First-principles data

B4As2BiSb (P-42m) by GGA-PBEsol (remark: doubtful: it includes the strain energy of another functional's geometry) → mixing energy relative to B2AsSb and B2AsBi in the P-4m2 structure 3.182 meV atom⁻¹